DFT results

| crystal | system | method | remark | integrated s spin density within the atom's PAW sphere [electrons] | spin-up minus spin-down p occupancy of the atom's PAW sphere [electrons] | d-orbital spin population in the atom's PAW sphere [electrons] |
|---|---|---|---|---|---|---|
| amorphous InGaZnO4 (cooled at 270 K/ps) | In atom (neighbours O at 2.11, 2.20, 2.22 and 2.49 Å; nearest metal Zn at 2.80 Å; 3.05 Å from the defect) with the most spin in its sphere at an O vacancy holding one H (charge 0; as H on metal; the missing O was bonded to 2 In and 2 Zn; nearest metals Zn at 1.7 Å, Zn at 1.7 Å, In at 2.7 Å, Ga at 3.0 Å and In at 3.2 Å) | LAK on r2SCAN geometries | a learned potential made the glass; the structure isn't a minimum in HSE06; it may ionize in a larger cell; this form is never the stable one in HSE06 | 0.192 | 0.085 | -0.004 |